Computed values

## CaCo5Ni5Ta (Cmm2, orthorhombic)
MACE-MPA-0 (machine-learned potential) results
E_f: 0.07 eV/atom

## Cr3Mo3Pb2 (R32, rhombohedral)
PET-OMat-S (machine-learned potential) results
E_f: 0.56 eV/atom

## AlCGaO (R3m, rhombohedral), under 5 GPa pressure
GGA-PBE results
volume per atom: 11.9 Å³ per atom

## B2S2Te (I41md, tetragonal), under 3 GPa pressure
GGA-PBE results
lattice parameter a: 6.168 Å
cell length c: 8.612 Å
volumetric mass density: 4.325 g/cm³
mean nearest-neighbour distance: 1.989 Å
minimum first-shell distance around Te: 2.246 Å
longest center-to-vertex distance in the Te coordination polyhedron: 2.246 Å

## rutile GeO2, (100)-plane biaxial strain: +1%
MACE-MPA-0 (machine-learned potential) results
total energy per atom referenced to zero strain: 2.271 meV atom⁻¹
average of the two in-plane principal stresses (tension taken as positive): 3.739 GPa

## Co3Li5O10Zr2 (P1, triclinic)
PBE+U results
E_f: -2.42 eV/atom

## KLaO6Ti2 (I-42m, tetragonal), +2% axial strain along [001] at fixed cross-section
GGA-PBE results
calculated minimum direct band gap: 2.026 eV

## As2GaIn (Pmn21, orthorhombic), fixed InGaP2 cell
PBEsol0 results
calculated bandgap: 1.96 eV
measured: Ga0.5In0.5As (alloy, F-43m): band gap 0.72 eV (polycrystal, 300 K, direct, n = 5e16 to 2.5e18 cm-3, photoconductivity)

## Ruddlesden–Popper La2Li2O10Ti3, under 12 GPa pressure
r²SCAN+rVV10 results
calculated bandgap: 2.23 eV
measured: La2Li2O10Ti3 (I4/mmm) at ambient pressure: band gap 3.64 eV (powder)

## ClCsI2Pb (Pmmm, orthorhombic)
GGA-PBE results
remark: without LO-TO splitting
highest optical phonon frequency at Γ: 97 cm-1

## W2Se3Te (P3m1), -3% uniaxial strain along [11-20], other dimensions held
HSE06@PBE results
calculated bandgap: 1.25 eV

## Nb
GFN1-xTB (tight binding) results
B_0: 101 GPa
measured: bulk modulus 173.03 GPa (low-temperature limit)